Simulation summary

PBEsol+SOC gives MnRu2PtNi4 (P4/mmm) a density of states within about 0.2 eV of the Fermi level of 1.464 states/eV per atom, a largest spin moment on one atom of 2.574 μB and a largest orbital moment on one atom, in size of 0.043 μB.